Computed values

| formula | space group | system | method | result |
|---|---|---|---|---|
| AsBe₂P₃Sn₂ | C2 | B at the P position | the study of a defect (r2SCAN, against HSE06's band edges) | formation energy of the defect with the Fermi level at mid-gap, under growth conditions that favour it 3.11 eV; formation energy of the defect on its preferred site (Fermi level at midgap, most favourable chemical potentials) 3.11 eV |
| AsMgPSn | I2₁2₁2₁ | Sn antisite on the Mg site | the study of a defect (r2SCAN, against HSE06's band edges, with one trapped carrier's self-interaction removed) | formation energy of the defect with the Fermi level at mid-gap, under growth conditions that favour it 0.44 eV |
| CdMgSe₂ | P-4m2 | N at the Se position | the study of a defect (r2SCAN+rVV10, against HSE06's band edges, with one trapped carrier's self-interaction removed) | formation energy of the defect with the Fermi level at mid-gap, under growth conditions that favour it 2.46 eV |
| CuHg2AlSe4 | I-4 | interstitial O | the study of a defect (r2SCAN, against HSE06's band edges) | formation energy of the defect with the Fermi level at mid-gap, under growth conditions that favour it 2.92 eV; formation energy of the interstitial with the Fermi level at midgap, referenced to the pure element -0.94 eV |